Computed values

RuIr [P-6m2], (11-20) surface, 8.1 Å film / DFT (PBEsol) / surface formation energy 3.75 J/m²
ZrPtSi<sub>2</sub> [Pmc2<sub>1</sub>], (010) face, 13.9 Å thin film / PET-OMat-S (machine-learned potential) / surface formation energy 2.10 J/m²
orthorhombic copper germanium selenide, (010) face, 17.8 Å thin film / DFT (PBE) / surface formation energy 0.23 J/m²
Ga<sub>2</sub>Al<sub>2</sub>As<sub>3</sub>Sb [R3m], (11-20) face, 8.2 Å thin film / DFT (PBEsol) / surface formation energy 0.66 J/m²
Ru2CuAl6 [C2/m], (100) surface, 4.2 Å film / WC (remark: doubtful: it includes the strain energy of another functional's geometry) / surface formation energy 1.73 J/m²
Sr2ZrTiO6 [I4/m], (100) surface, 8.4 Å film / SevenNet-0 (machine-learned potential) / surface formation energy 0.95 J/m²
MgSnN2 [R3m], (11-20) surface, 8.4 Å film / r2SCAN meta-GGA (remark: doubtful: it includes the strain energy of another functional's geometry) / surface formation energy 1.55 J/m²
alpha-calcium fluoride, (111) face, 9.4 Å thin film / r2SCAN meta-GGA / surface formation energy 0.49 J/m² [experiment: surface energy = 0.45 J/m² ((111) face, 298 K)]